DFT results

At the HISS level, a native C interstitial in cubic diamond (carbon) (net spin moment: 1 μB for charge -1, 0 μB for charge -2, metastable defect configuration for charge -2) (remark: one charge would lose its carrier to a band; this method missed its lab check) shows a (1-/2-) CTL above the VBM of 6.06 eV and a (1-/2-) CTL below the CBM of -0.04 eV.

At the rev-vdW-DF2 level, the reaction SiI3CH3* → CH3* + SiI3* on Si-terminated hexagonal MoSi2(10-11) (remark: not checked against measurements; the surface itself rearranges; an adsorbate has partly split) shows an energy change of the surface reaction, each species adsorbed on its own of -0.97 eV.

At the r2SCAN ΔSCF on r2SCAN+rVV10 geometries level, a surface Ga atom (bonded to 3 As, and to Cl of the adsorbate; 0.4 Å below the adsorbate-free surface's top heavy atom) beside reacted Si2Cl6 (split into Cl5Si2 (on As) and Cl (on Ga)) on bare In0.5Ga0.5As(110) (coverage 0.69 per nm²) (remark: its lab check passed, but had no case like this; the alloy is an ordered stand-in; other products may be lower) shows a ΔEB(Ga 2p3/2) relative to the substrate line of 0.11 eV, a Ga 2p3/2 core-level shift excluding final-state screening, relative to the same line of the substrate of -0.20 eV and a Ga 2p3/2 core-level shift from the substrate line (final-state part only) of 0.31 eV.

At the r2SCAN on HSE06 geometries level, a defect pair of the O vacancy and a W dopant on a Hf site in ordered Hf0.5Zr0.5O2 (space group #7) (polar orthorhombic phase, Hf and Zr in alternate (001) planes, charge 0, spin 1, on the O site with 2 Hf and 2 Zr at a mean 2.19 Å, about C1 symmetry, nucleus: Zr with 6 O at 2.07 to 2.21 Å, 3.33 Å from the atom with the most spin) shows a N↑ − N↓ in the atom's Voronoi cell of -0.019 electrons.

According to ωB97M-V//ωB97X-D3(BJ), loss of CF3 from gas-phase Co(CF3)(CO)4⁺ to form Co(CO)4⁺ (remark: not checked against measurements; the double hybrid and the other functionals disagree; a ground state's spin is unsure) has a dissociation energy at 0 K of 1.31 eV.

According to r2SCAN+rVV10 with HSE06 band edges, Re on Al's site in AlSb (space group F-43m) (in the growth that favours it most, with chemical potentials relative to the elements of -0.21 eV for Re and -0.48 eV for Al) (remark: not checked against measurements) has a defect formation energy of the +2 charge state for EF at the valence band edge of 3.24 eV, a defect formation energy of the +1 charge state for EF at the valence band edge of 3.30 eV, a defect formation energy of the 0 charge state for EF at the valence band edge of 3.69 eV, a defect formation energy of the -1 charge state for EF at the valence band edge of 5.17 eV, a defect formation energy of the -2 charge state for EF at the valence band edge of 7.16 eV and a defect formation energy of the -3 charge state for EF at the valence band edge of 9.59 eV.

At the rev-vdW-DF2 level, the reaction RuCp2* → Ru(Cp)* + (Cp)* on Ru(10-15) precovered with 1.8 (Cp) per nm² (in-plane cell area 1.69 nm²) (remark: this method missed its lab check on clean surfaces' barriers) shows an ETS relative to the gas-phase reactant of -2.40 eV.

At the r²SCAN level, a freestanding [110]-oriented nanowire, 0.96 nm in diameter, of zirconium trialuminide (space group #139) (D023, Al18Zr6 per 24-atom repeat) (remark: magnetic here, unlike the bulk, perhaps spuriously; functionals differ widely on its moments; another spin state competes) shows a largest local magnetic moment on any atom of 0.41 μB, a minimum local magnetic moment (negative if antiparallel to the largest) of -0.03 μB and a summed site magnetic moments Σm_i per 24-atom cell of 0.89 μB.

According to HSE06 on r2SCAN geometries, an O atom (bonded to 1 In, 1 Ga and 2 Zn; 2.93 Å from the defect) at an O vacancy (charge 0; the missing O was bonded to 1 In, 1 Ga and 1 Zn; nearest metals Ga at 1.6 Å, Zn at 1.6 Å, In at 1.9 Å, Ga at 3.5 Å and Ga at 3.6 Å) in a-InGaZnO4 model prepared by cooling at 3 K/ps (remark: such values missed their lab check; a learned potential made the glass; the sign means little, as η is near 1) has a ¹⁷O quadrupolar coupling constant C_Q of 0.83 MHz.

At the PBEsol ΔSCF on HSE06 geometries level, an O atom (bonded to 1 Si at 1.70 Å, 1 Al at 1.88 Å and 1 In at 2.36 Å; bonded to the added Si; 0.4 Å into the amorphous Al2O3 from the interface) at a Ga dangling bond (backed by two As and one O) with Si in place of the Ga (charge 0; 0.2 Å into the In0.5Ga0.5As from the interface) in a stack of Al2O3 on In0.5Ga0.5As(001) (cation-term.) (remark: atoms' shifts narrowly missed their lab check; one small model of the interface; the alloy is an ordered stand-in) shows a change in the same atom's O 1s binding energy on introducing the defect of 0.55 eV, an initial-state contribution to the O 1s core-level shift relative to the same atom without the defect of 0.58 eV and a final-state contribution to the O 1s core-level shift relative to the same atom without the defect of -0.03 eV.

At the DD-RSH-CAM level, Mn in an interstitial position in zinc-blende ZnTe (remark: a lower state may be missing; the guest may have taken a host atom's site; spin-orbit coupling matters here, and is left out; less sure for a partly filled d or f shell; a charge may not be stable; this method missed its lab check) shows a (2+/1+) CTL above the VBM of 1.54 eV, a (2+/1+) CTL below the CBM of 1.27 eV, a (1+/0) CTL above the VBM of 1.68 eV and a (1+/0) CTL below the CBM of 1.12 eV.

At the r²SCAN level, monoclinic (P21/c) ZrO2 with La on 3.12% of the cation sites, Sc on 3.12% of the cation sites and compensating vacancies on 1.56% of the O sites (stress-free, one quasi-random Zr30LaScO63 cell) (remark: not checked against measurements) shows an orientationally averaged ε∞ of 4.82.

According to r2SCAN+rVV10//rev-vdW-DF2, Al(C2H5)3 adsorbed on Al/Sc-terminated Al3Sc(111) precovered with 2.5 Me-amd per nm² (2.03 nm² cell, Me-amd: N,N'-dimethylacetamidinate) (remark: the same calculation in rev-vdW-DF2 missed its lab check on clean surfaces; the layer rearranges into a higher form than its reference, and a lower one may exist; the clean surface's cell may differ in width) has a coverage-induced change in adsorption energy from the clean surface (positive if weaker) of 0.66 eV.

According to HSE, a defect pair of a native O interstitial and a Zr dopant on a Si site in alpha-quartz silica (space group #154) (net spin moment: 1 μB for charge -1, 0 μB for charge -2, metastable defect configuration for charge -2) (remark: such values missed their lab check) has a Franck–Condon relaxation energy in charge state -1 after a vertical transition from charge state -2 of 2.12 eV and a Franck–Condon relaxation energy in charge state -2 after a vertical transition from charge state -1 of 2.39 eV.

According to HSE06 ΔSCF on r2SCAN+rVV10 geometries, an O atom (bonded to C and Al, and to Ga of the surface) of intact adsorbed AlMe2(OiPr) on clean (110)-oriented GaAs surface (coverage 0.74 × 10¹⁴ cm⁻²) (remark: its lab check passed, but had no case like this) has a binding energy Eb of the oxygen 1s level with respect to the vacuum level of the surface without adsorbates (calibrated to one measured line) of 536.55 eV.

At the GGA-PBEsol level, Mn substituting for Si at the coincidence interface of tetragonal WSi2(110) with Si-terminated 3C-SiC(111) (one solute atom per 0.71 nm², matched at 4:9 surface cells, rotated by 0.2°, SiC strained by -1.7% and -2.5%) (remark: the same calculation in r2SCAN missed its lab check; an idealized interface, with no sites tried inside the SiC) shows a change in Griffith work of interfacial separation per solute atom (Rice-Wang, negative if embrittling), solute on the WSi2 fracture surface of -0.20 eV.

At the r²SCAN level, a defect pair of the Al vacancy and a Sc dopant on an Al site in wurtzite aluminum nitride (M_tot = 2 μ_B at q = -1, M_tot = 1 μ_B at q = -2) shows a configuration-coordinate difference ΔQ between the q = -1 and q = -2 equilibrium geometries of 1.18 amu^½ Å and a largest atomic displacement between the -1 and -2 charge states of 0.17 Å.

According to RPBE at r2SCAN's lattice, a defect pair of the Te vacancy and a P dopant on a Te site in zinc-blende cadmium telluride (space group #216) (charge +1, Cs symmetry, local vibrational mode: the highest of 4 found about its light atoms, mainly a stretch of Cd-P) has a vibrational wavenumber in the harmonic approximation using a cell with 64 sites and a single k point of 332 cm-1.

At the ωB97M-V/SMD//B3LYP-D4 level, the aqueous cleavage of the Si-O bond of Si(OH)3-OAs(OH)2 (a cluster model of arsenic-doped oxide) by two HF (microsolvated by 3 additional H2O, c(preassociated etchant) = 1 mol/L, associative path) (remark: this method missed its lab check) shows an electronic energy change from the isolated reactants to the product complex of -69.5 kJ/mol.

At the HISS + one-dimensional multiphonon theory with HSE06 coupling level, a defect pair of H in an interstitial position and the Si vacancy in zinc-blende Si0.5Ge0.5 (space group #216) (atomically ordered alloy, net magnetization 1 μB/cell (q = 0), 2 μB/cell (q = -1)) (remark: the spin is unsure; the carrier changes its orbital on the way; from an extrapolated curve; other routes probably dominate; such values missed their lab check badly, and real capture can be far faster) shows an electron capture cross section by direct multiphonon emission at 300 K for the defect in charge state 0 of 3.8e-24 cm² and a direct multiphonon hole capture cross-section at 300 K, charge state -1 of 8.7e-18 cm².

According to r²SCAN, a defect pair of H in an interstitial position and an Al dopant on a Ge site in quartz-type germanium dioxide (charge 0, atom: O with 1 Ge at 1.71 Å and 1 Al at 1.73 Å, 1.7 Å from the defect) has a ground-state q_Bader(O) of -1.41 e and a defect-induced change in the Bader charge on oxygen of -0.15 e.

According to transition-state theory on r2SCAN+rVV10 with RPBE's prefactor, an isolated Rh adatom on Fe(100) (remark: this method missed its lab check on barriers) has a site-to-site jump frequency per path along the easiest direction at 25 °C of 8.3e-13 s⁻¹, a site-to-site jump frequency per path along the easiest direction at 100 °C of 7.2e-08 s⁻¹, a site-to-site jump frequency per path along the easiest direction at 250 °C of 0.031 s⁻¹ and a site-to-site jump frequency per path along the easiest direction at 400 °C of 40 s⁻¹.

According to r2SCAN-D4//ωB97X-D3(BJ), the gas-phase ion-pair formation e⁻ + Ti(tBu)(OMe)3 → Ti(tBu)(OMe)2⁺ + OCH3⁻ + e⁻ (remark: not checked against measurements) has a thermochemical threshold Eth(0 K) of 8.85 eV.

At the DD-RSH-CAM level, Be on Ca's site in CaF2 (space group Fm-3m) (remark: the host's gap may be too wide) shows a (0/2-) CTL above the VBM of 11.95 eV and a (0/2-) CTL below the CBM of 1.40 eV.